DFT results

We ran rigid-ion Morse (force field) on ZrTiO4 (zirconium titanate) (space group P-421m, no. 113) (+2% uniaxial strain along [001]) and found that its energy relative to the unstrained cell is 5.759 meV/atom and its uniaxial stress, positive in tension is 7.854 GPa. We ran r2SCAN+D3(BJ)-ATM on ZnGaAsS (space group R3m) (+1.6% biaxial strain in the (0001) plane) and found that its energy relative to the unstrained cell is 5.568 meV/atom and its mean in-plane stress, positive in tension is 2.576 GPa. We ran MACE-MPA-0 (machine-learned potential) on CrO12W3 (space group Cm, no. 8) (+1% biaxial strain in the (001) plane) and found that its energy relative to the unstrained cell is 2.259 meV/atom and its mean in-plane stress, positive in tension is 2.567 GPa. We ran DFT-LDA on NbO5Ta (space group Pm, no. 6) (+1.6% biaxial strain in the (001) plane) and found that its energy relative to the unstrained cell is 10.37 meV/atom and its mean in-plane stress, positive in tension is 7.696 GPa. We ran Stillinger-Weber (force field) on Cd6S2Se3Te (space group Pm, no. 6) (-1.6% uniaxial strain along [001]) and found that its energy relative to the unstrained cell is 1.926 meV/atom and its uniaxial stress, positive in tension is -1.408 GPa. When CHfMn (space group P-62m, no. 189) (-2.4% biaxial strain in the (0001) plane, other dimensions held) is calculated with PET-OMat-S (machine-learned potential), the energy relative to the unstrained cell is 25.83 meV/atom and the mean in-plane stress, positive in tension is -16.01 GPa. We ran MACE-MPA-0 (machine-learned potential) on L12 Pd3V (-0.5% biaxial strain in the (001) plane) and found that its energy relative to the unstrained cell is 0.619 meV/atom and its mean in-plane stress, positive in tension is -1.343 GPa. When C5H4N2O2 (space group P21/m, no. 11) (-3% uniaxial strain along [010], other dimensions held) is calculated with rVV10, the energy relative to the unstrained cell is 0.743 meV/atom and the uniaxial stress, positive in tension is -0.873 GPa.